DFT results

Within BEEF-vdW, LiAgMnS<sub>2</sub> (space group I2<sub>1</sub>2<sub>1</sub>2<sub>1</sub>) is found to have a theoretical density of 3.91 g/cc.
ZrOSe (space group P-3m1) was studied in HSE06+D3, where its calculated smallest valence-to-conduction band separation at the same k-point equals 2.02 eV and its theoretical density equals 5.74 g/cc.
CoLi2OSe (space group I4/mmm) was studied in DFT-r2SCAN, where its maximum on-site magnetic moment equals 2.31 μB, its net magnetization equals 0.00 T and its FM stabilisation energy against the most favourable competing order equals -62 meV per magnetic atom.
TiVO<sub>4</sub> (space group P2<sub>1</sub>2<sub>1</sub>2<sub>1</sub>) was studied in DFT-HSE06, where its calculated electronic band gap equals 2.1 eV.